{"formula": "GaHf2SiZr2", "sg": "C2", "xc": "WC", "remark": "doubtful: it includes the strain energy of another functional's geometry", "energy of mixing from Zr4GaSi and Hf4GaSi in the I422 structure [meV/atom]": 2.006}